Computed values

| Compound | Space group | Functional | Density [g/cm³] | States at Fermi level [per eV per atom] |
|---|---|---|---|---|
| PaOs2 | Fd-3m | r2SCAN | 18.87 | 1.902 |